## Na3LiSn2O6 in C2/m, No. 12
r²SCAN results
mean Bader basin volume (Na): 7.8 Å³
mean Bader basin volume (Li): 3.2 Å³
mean Bader basin volume (Sn): 10.1 Å³
mean Bader basin volume (O): 15.1 Å³